First-principles data

Task: estimate the a learned potential, on a structure that the potential relaxed and DFT didn't result for MoZr2 [No. 63].
Answer: MLIP-relaxed volume (no DFT relaxation) 19.97 A^3/atom, MLIP formation energy (MLIP-relaxed structure, no DFT relaxation) 0.044 eV/atom and ML-potential decomposition energy (negative if stable, structure relaxed by the potential and not by DFT) 104 meV per atom

Task: estimate the DFT-r2SCAN result for ZnCuLiS2 [No. 156].
Answer: cell volume per atom 16.6 A^3/atom